* Al5P2As3 [R3m, rhombohedral]: PBE hole effective mass (harmonic mean over directions) 0.282 m0
* In2Al3N5 (indium aluminum nitride) [R-3m, rhombohedral], (0001) plane strained biaxially by -1.2%: LDA hole effective mass (harmonic mean over directions) 0.710 m0